First-principles data

[DFT-r2SCAN] Eu3ThAl8 in R3m: magnitude of the Eu spin magnetic moment with spin-orbit coupling = 6.81 μ_B, total spin mag. moment incl. SO coupling = 7.32 μB per formula unit
[r²SCAN+rVV10] Y6InSi2Te3 in C2/m: ε″ (interband, 3 eV) = 9.2, ε″ (interband, 5 eV) = 9.0
[DFT-r2SCAN] ZrIrBi in F-43m: formation energy = -0.79 eV atom⁻¹
[r²SCAN+rVV10] FeZnSb₆ in C2/m: DOS at the Fermi level = 0.48 per eV per atom
[DFT-r2SCAN] Cu₂MnAlSe₄ in I-4: volume dependence of the magnetic moment, ∂ln m/∂ln V = 0.50, inverse volume compressibility = 65.6 GPa
[DFT-r2SCAN] TiV₃Fe₄ in P4/mmm: Bader partial charge averaged over Ti sites = 1.21 e, Bader partial charge averaged over V sites = 0.80 e, Bader partial charge averaged over Fe sites = -0.91 e
[DFT-r2SCAN] TiMo₄Al in C2/m: elastic tensor component C46 = -20.1 GPa
[DFT-HSE06] Cs2Cd2O3 in P21/c: theoretical direct gap Eg^dir = 2.12 eV, theoretical Eg^SOC = 2.11 eV
[DFT-r2SCAN] Y3RhGa3Si2 in P-62m: ε″ (interband, 3 eV) = 21, ε″ (interband, 5 eV) = 9.2
[DFT-r2SCAN] SrCa₂RhO₆ in P2₁/c: E_hull = 89 meV per atom, cohesion energy = 5.01 eV atom⁻¹, mass per unit volume = 4.50 g/cc
[r²SCAN+U shifted to the HSE06 gap] CsVOF3 in Pbam: long-wavelength index of refraction = 1.61, high-frequency dielectric constant = 2.59, index of refraction n for 589 nm light = 1.63, long-wavelength birefringence = 0.175, birefringence Δn at 589 nm = 0.188, Vd = 51
[DFT-r2SCAN] Mg₉ZnGa₂ in P4/mmm: real part of the dielectric constant at a wavelength of 633 nm = -29, dielectric loss factor ε″ at 633 nm wavelength = 16
[r²SCAN+rVV10] Cs3TlZn2Br8 in P-3m1: electron effective mass for density of states calculations = 0.77 m_e, NC (300 K) = 1.7e+19 cm⁻³, energy separation to the next conduction band = 0.67 eV, mh = 2.9 m_e, m*_DOS,h = 4.6 m_e, valence band effective density of states Nv at 300 K = 2.4e+20 cm⁻³
[r²SCAN+U] Mn₂Sn₃O₈ in C2/m: m*h,b = 0.93 m_e, hole eff. mass (a direction) = 4.1 m_e
[DFT-r2SCAN] La₂RuRh₃Sb₄ in P-4m2 (remark: metallic, and in good metals electrons carry most of the heat): ratio of bulk to shear moduli (K/G) = 2.71, longitudinal sound velocity = 4.58 km s⁻¹, transverse speed of sound = 2.28 km s⁻¹, average acoustic velocity = 2.55 km s⁻¹, Debye temperature = 273 K, glass limit of κ_lat = 0.65 W m⁻¹ K⁻¹
[DFT-r2SCAN] Ba₇Ca₂ in P-62m: first-neighbor distance r(Ba–Ca) = 4.15 angstrom, Ba–Ba nearest-neighbor distance = 4.32 angstrom